Calculated properties

At the HSE06 level, a complex of silicon on the carbon site and the carbon vacancy (SiC–VC) in 4H-SiC (ground-state configuration in each charge state) (remark: not checked against measurements) shows a relaxation volume of the defect with charge 0 of 12.3 Å³, a slope of the defect formation energy versus biaxial strain in the (001) plane (tensile positive) for charge state 0 of -358 meV/%, a rate of change of the formation energy with uniaxial-stress tensile strain along [100], q = 0, lowest value over orientations of -213 meV/% and a maximum ∂E_form/∂ε over orientations, uniaxial tension along [100] with lateral relaxation, charge state 0 of 0 meV/%.
According to DD-r²SCAN, N on O's site next to a vacancy of O in Si2N2O (Cmc21) (in its lowest form at each charge) (remark: not checked against measurements) has an Ω_rel for q = -1 with EF at the valence-band maximum of -5.0 Å³, an Ω_rel for q = -1 with EF at the conduction-band minimum of -15.1 Å³, a dE_f/dε_∥ ((001) biaxial strain, tension positive, charge state -1, EF = E_VBM) of 129 meV/% and a ∂E_form/∂ε for [100] uniaxial loading with free lateral relaxation, tensile strain positive, charge -1, Fermi energy at the VBM of 72 meV/%.
At the HISS level, a complex of a substitutional gallium impurity and a substitutional selenium impurity (GaSi–SeSi) in Si (total spin moment of 0 μB in the +1 charge state and 1 μB in the 0 charge state) (remark: this method missed its lab check) shows a trap level Et − Ev (1+/0) of 1.24 eV and a donor ionization energy (1+/0) of 0.18 eV.
According to LC-ωPBE-D3(BJ)/SMD//B3LYP-D4 with no outer waters, the ligand-exchange equilibrium [Sb(OH)6]⁻ + C2H4O2 ⇌ [Sb(C2H3O2)(OH)5]⁻ + H2O in water (ligand, in any protonation state: acetate) (remark: not checked against measurements, and ωB97M-V/SMD's mean absolute error on binding constants is 9.3 log units) has a base-10 logarithm of the equilibrium constant at 25 °C of 0.6.